PBEsol run on zinc- and titanium-codoped wurtzite AlN, with 16.7% and 16.7% of cation sites occupied, respectively, (0001) film at +3% biaxial strain, one quasi-random Al32Zn8Ti8N48 cell (remark: not checked against measurements) finished: open-circuit LA velocity along c, v_L^D = 8.01 km s⁻¹
scalar-relativistic r²SCAN run on an isolated pair of neutral Al and Cs atoms, lowest electronic state found, the interaction energy over the bare nuclei's repulsion (remark: not checked against measurements) finished: screening function of the repulsive pair potential at 0.6 Å = 0.0463, screening function of the repulsive pair potential at 0.7 Å = 0.0331, screening function of the repulsive pair potential at 0.8 Å = 0.0237, screening function of the repulsive pair potential at 0.9 Å = 0.0175, screening function of the repulsive pair potential at 1 Å = 0.0134, screening function of the repulsive pair potential at 1.1 Å = 0.0105
HSE06 on r²SCAN geometries run on a-InGaZnO4 cooled at a rate of 270 × 10¹² K/s, In atom (bonded to 5 O at 2.07 to 2.33 Å) (the lower in coupling of 2 such), defect-free, quenched sample 4 (remark: such values missed their lab check, which had only other elements; a learned potential made the glass) finished: quadrupole coupling constant C_Q of ¹¹⁵In = 158 MHz
r²SCAN+rVV10 run on (10-10)-plane 180° domain wall of wz-Al0.954La0.046N, the zigzag inversion boundary IDB*, one random arrangement of 216 sites finished: single-domain lattice parameter a = 3.143 Å, unit-cell edge c of a single domain = 5.037 Å
r2SCAN run on amorphous InZnO_x (In/Zn = 2/1), O atom (bonded to 2 In and 2 Zn; 3.74 Å from the defect) at an O vacancy holding one H (charge +1; as H on metal; the missing O was bonded to 3 In and 1 Zn; nearest metals Zn at 2.2 Å, In at 2.2 Å, In at 2.3 Å, In at 2.3 Å and Zn at 3.4 Å) (remark: not checked against measurements; a learned potential made the glass; without the cell's charged background, about 0.2 eV higher per unit of positive charge; with the core hole its sign may differ) finished: initial-state O 1s binding energy relative to the average for oxygen in the defect-free film = 0.03 eV, initial-state ΔBE(O 1s) vs. the same atom without the defect = 0.08 eV
ωB97X-D3(BJ) run on gaseous Ga(hfac)⁻, doublet, anion of: (hexafluoroacetylacetonato)gallium finished: Ga partial atomic charge (Hirshfeld) = 0.10 e, Hirshfeld charge on the hexafluoroacetylacetonato ligand = -1.1 e, Ga Hirshfeld spin population = 0.01, Hirshfeld spin population on the hexafluoroacetylacetonato ligand = 0.99
r²SCAN on HSE06 geometries run on c-Si, scandium at a substitutional site, charge 0, spin 1/2, about Cs symmetry, nucleus: Si with 4 Si at 2.35 to 2.36 Å, 5.56 Å from the atom with the most spin, mean of 3 alike (remark: sensitive to the k-mesh; the isotropic part lacks core polarization) finished: isotropic hyperfine constant a(²⁹Si) = -15.9 MHz, anisotropic ²⁹Si hyperfine constant b (A∥ = a + 2b) = -2.89 MHz
ωB97M-V/C-PCM//B3LYP-D4 run on the aqueous cleavage of the Si-C bond of SiF3-CH3 (a cluster model of a low-k organosilicate) by HF, 6 further explicit waters, etchant at 1 mol/L, an alternative to the lowest path found, associative path (remark: this method missed its lab check) finished: overall free-energy barrier ΔG‡ (25 °C, largest climb from the reactants or any earlier minimum) = 153.3 kJ mol⁻¹
ωB97M-V without VV10//ωB97X-D3(BJ) run on gaseous CoCl2(OH2), name: aquadichlorocobalt finished: total dipole moment = 4.51 D
HSE06 on r²SCAN geometries run on amorphous InGaO_x (In/Ga = 1/1), O atom (neighbours Ga at 1.86 Å (which has 4 O), Ga at 1.90 Å (4 O), Ga at 1.92 Å (4 O); 2.61 Å from the defect) at an O vacancy (charge 0; the missing O was bonded to 2 In and 1 Ga; nearest metals In at 1.6 Å, In at 1.8 Å, Ga at 2.2 Å, Ga at 3.6 Å and Ga at 3.7 Å) (remark: such values missed their lab check; a learned potential made the glass) finished: ¹⁷O quadrupole coupling C_Q (eQV_zz/h) = 5.65 MHz, electric field gradient asymmetry parameter = 0.17
r²SCAN+rVV10 run on amorphous Al2O3 with 7.2 OH per nm², dicarbonyl(methylcyclopentadienyl)(nitrosyl)molybdenum adsorbed on a full inhibitor layer of (dimethylamino)trimethylsilane (bound by SiMe3(NMe2) + H* → SiC3H9* + C2H7N; 2.7 per nm²), less one molecule per cell,, 1.11 nm² cell (remark: one patch of a glass that a learned potential made; the slab has a lower form) finished: shortest oxygen–aluminum distance, from the molecule to the surface = 2.09 Å, z(Mo, precursor) − z(top heavy atom, undisturbed layer) = -0.6 Å, Bader charge of the adsorbate = -0.03 e
scalar-relativistic r²SCAN run on pair of neutral Mo and Xe atoms in vacuum, lowest electronic state found finished: highest occupied molecular orbital energy at a separation of 0.8 Å = -4.01 eV, highest occupied molecular orbital energy at a separation of 0.9 Å = -3.46 eV, highest occupied molecular orbital energy at a separation of 1 Å = -3.97 eV, highest occupied molecular orbital energy at a separation of 1.1 Å = -4.11 eV, highest occupied molecular orbital energy at a separation of 1.2 Å = -4.63 eV, highest occupied molecular orbital energy at a separation of 1.3 Å = -4.87 eV
PBE0-D3(BJ)//ωB97X-D3(BJ) run on electron-impact fragmentation of WOCl3 gas into the cation WCl3⁺ and the atomic anion O⁻ (remark: not checked against measurements; a ground state's spin is unsure) finished: 0 K thermochemical threshold energy = 13.69 eV
r²SCAN+rVV10 run on tetragonal (P42/nmc) ZrO2:La,Cl with La at a cation-site fraction of 3.12% and Cl at an anion-site fraction of 1.56%, stress-free, one quasi-random Zr31LaO63Cl cell (remark: the tetragonal cell is distorted, and is tetragonal only on average) finished: density = 6.003 g/cc, ω_eff of the polar phonons = 200 1/cm
ωB97M-V/C-PCM//B3LYP-D4 with no outer waters run on the aqueous equilibrium [Fe(H2O)6]²⁺ + C3H4N2 ⇌ [Fe(C3H4N2)(H2O)5]²⁺ + H2O, ligand, in any protonation state: pyrazole (remark: the same calculation in ωB97M-V/SMD missed its lab check) finished: log₁₀ K_bind (25 °C) = 2.3
r²SCAN+rVV10 run on EtI adsorbed on hydroxylated monoclinic HfO2(-111), with 2.3 terminal OH and 2.3 bridging OH per nm², coverage 0.76 per nm², intact finished: shortest bond length between an I atom of the adsorbate and an Hf atom of the surface = 3.20 Å, largest Δr(I–C) upon adsorption = 0.014 Å, largest C-C bond length change upon adsorption = -0.003 Å, largest Δr(C–H) upon adsorption = 0.001 Å
r2SCAN run on Al-doped polar orthorhombic (Pca2_1) Hf0.5Zr0.5O2 with Al on 6.25% of cation sites, compensating vacancies on 1.56% and uncompensated vacancies on 1.56% of the O sites, stress-free, one quasi-random Hf15Zr15Al2O62 cell (remark: not checked against measurements) finished: calculated band-gap energy (counting any defect levels) = 1.56 eV
ωB97M-V//ωB97X-D3(BJ) run on bond cleavage in gaseous WOCl4⁻ yielding WOCl3⁻ and a neutral Cl atom (remark: not checked against measurements) finished: dissociation energy at 0 K = 4.08 eV
LAK on r²SCAN geometries run on amorphous GaZnO_x (Ga/Zn = 1/5), Zn atom (bonded to 4 O; 3.88 Å from the defect) (the lower in coupling of 2 such) at an O vacancy holding one H (charge -1; as H on metal; the missing O was bonded to 4 Zn; nearest metals Zn at 1.8 Å, Zn at 1.8 Å, Zn at 2.2 Å, Zn at 2.7 Å and Zn at 3.3 Å) (remark: such values missed their lab check; a learned potential made the glass; metals trap two of the electrons, and in HSE06 such forms are almost never as stable as charge +1) finished: C_Q (e²qQ/h) of ⁶⁷Zn = -14.2 MHz
r²SCAN + T-matrix and Boltzmann transport run on cubic GaSb, germanium replacing antimony, charge -1, no free-carrier scattering, 1e20 defects/cm³ (remark: this method missed its lab check on dopants that give free carriers; the defect's scattering is probably a little low) finished: k_L (T = 200 K) = 47.3 W/(m K), k_L (T = 400 K) = 22.8 W/(m K), k_L (T = 600 K) = 14.3 W/(m K)
a collision-limit estimate on CCSD(T)//PBE0-D3(BJ) run on gas-phase reaction CoCp(CO)(NH3) → CoCp(CO) + NH3 (remark: not checked against measurements; a ground state's spin is unsure; a large T1 diagnostic) finished: upper-limit estimate of log10(k_∞ / s⁻¹) at T = 200 °C = 10.7, upper-limit estimate of log10(k_∞ / s⁻¹) at T = 300 °C = 11.6, upper-limit estimate of log10(k_∞ / s⁻¹) at T = 400 °C = 12.3
RPBE ΔSCF on r²SCAN+rVV10 geometries run on pristine TiN (100) facet, surface Ti atom (bonded to 5 N, and to Cl of the adsorbate; level with the adsorbate-free surface's top heavy atom; one of 2 alike) beside the adsorbed product of the step MoO2Cl2 → MoO2Cl* + Cl*, coverage 0.86 per nm² (remark: its lab check passed, but had no case like this; the product may have lower forms) finished: ΔE_B(Ti 2p3/2) relative to the substrate line = 0.24 eV
HSE06 run on beta-Ga2O3 (space group C2/m, No. 12), manganese replacing gallium, on the Ga site with 6 O neighbours at a mean 2.00 Å, net spin 3 μB at charge +1 and 4 μB at charge 0 (remark: the host also self-traps holes; such barriers missed their lab check, and real ones can be far lower) finished: E_b,p (classical, CC diagram, q = 0 before capture) = 0.19 eV, activation barrier for capture of a hole at charge 0, Marcus model = 0.13 eV
TASK run on stack of La-doped HfO2/SiO2 on Si(001), interface 3, the second interface of SiO2 with HfO2 (remark: one small model of the interface; the same calculation in HSE06 missed its lab check) finished: valence band offset, VBM of amorphous SiO2 minus VBM of amorphous HfO2 = -0.98 eV, conduction band offset, E_C(a-HfO2) − E_C(a-SiO2) = -2.20 eV